C16H16O2 (P21/c, No. 14) by r2SCAN+rVV10 → number of 2p electrons per carbon atom in filled states 2.8, occupied C 2p band centre relative to the VBM -4.68 eV, number of 1s electrons per hydrogen atom in filled states 0.7, occupied H 1s band centre relative to the VBM -4.88 eV, number of 2p electrons per oxygen atom in filled states 4.6, occupied O 2p band centre relative to the VBM -3.08 eV
ScLaSb (P4/nmm, No. 129) by r2SCAN+rVV10 → number of 5s electrons per antimony atom in filled states 1.5, occupied Sb 5s band centre relative to EF -9.71 eV, number of 5p electrons per antimony atom in filled states 3.8, occupied Sb 5p band centre relative to EF -3.02 eV
KBi(NO3)Cl3 (P21/c) by DFT-r2SCAN → number of 2p electrons per nitrogen atom in filled states 1.8, occupied N 2p band centre relative to the VBM -7.71 eV, number of 3p electrons per chlorine atom in filled states 5.5, occupied Cl 3p band centre relative to the VBM -1.20 eV, number of 2p electrons per oxygen atom in filled states 4.5, occupied O 2p band centre relative to the VBM -3.14 eV
ZnAuO2 (R-3m) by DFT-r2SCAN → number of 3d electrons per zinc atom in filled states 9.9, occupied Zn 3d band centre relative to EF -4.97 eV, number of 5d electrons per gold atom in filled states 9.2, occupied Au 5d band centre relative to EF -3.91 eV, number of 2p electrons per oxygen atom in filled states 5.1, occupied O 2p band centre relative to EF -3.46 eV
kurgantaite (SrCaB5O9Cl·H2O) by DFT-r2SCAN → number of 3p electrons per chlorine atom in filled states 5.7, occupied Cl 3p band centre relative to the VBM -1.02 eV
Nd2W2O7(TeO3)2 (P-1) by DFT-r2SCAN → number of 5d electrons per neodymium atom in filled states 1.1, occupied Nd 5d band centre relative to the VBM -3.10 eV, number of 5d electrons per tungsten atom in filled states 3.1, occupied W 5d band centre relative to the VBM -4.17 eV, number of 5s electrons per tellurium atom in filled states 1.4, occupied Te 5s band centre relative to the VBM -7.83 eV
ScRa2O3F (I4mm, No. 107) by DFT-r2SCAN → number of 3d electrons per scandium atom in filled states 1.3, occupied Sc 3d band centre relative to the VBM -1.77 eV, number of 2p electrons per oxygen atom in filled states 5.2, occupied O 2p band centre relative to the VBM -1.19 eV, number of 2p electrons per fluorine atom in filled states 5.8, occupied F 2p band centre relative to the VBM -4.18 eV
ZnAu2Ag (Immm, No. 71) by DFT-r2SCAN → number of 4d electrons per silver atom in filled states 9.9, occupied Ag 4d band centre relative to EF -4.92 eV, number of 5d electrons per gold atom in filled states 9.8, occupied Au 5d band centre relative to EF -4.74 eV, number of 3d electrons per zinc atom in filled states 10, occupied Zn 3d band centre relative to EF -7.78 eV
CsK2NpCl6 (P21/c) by r2SCAN+U → number of 5p electrons per cesium atom in filled states 6.0, occupied Cs 5p band centre relative to the VBM -8.11 eV, number of 3p electrons per potassium atom in filled states 6.0, occupied K 3p band centre relative to the VBM -13.54 eV, number of 6d electrons per neptunium atom in filled states 1.7, number of 5f electrons per neptunium atom in filled states 4.2
Rb2Fe2O9As2 (Pnma, No. 62) by r2SCAN+U → number of 4p electrons per rubidium atom in filled states 6.0, occupied Rb 4p band centre relative to the VBM -9.13 eV, number of 3d electrons per iron atom in filled states 5.6, occupied Fe 3d band centre relative to the VBM -6.06 eV, number of 4s electrons per arsenic atom in filled states 0.5, occupied As 4s band centre relative to the VBM -9.06 eV
Cu3TeS2 (C2/m, No. 12) by DFT-r2SCAN → number of 3p electrons per sulfur atom in filled states 4.9, occupied S 3p band centre relative to EF -3.85 eV
NiMnLaSi2 (I-4m2, No. 119) by DFT-r2SCAN → number of 3d electrons per nickel atom in filled states 8.9, occupied Ni 3d band centre relative to EF -1.99 eV, number of 3p electrons per silicon atom in filled states 3.1, occupied Si 3p band centre relative to EF -3.11 eV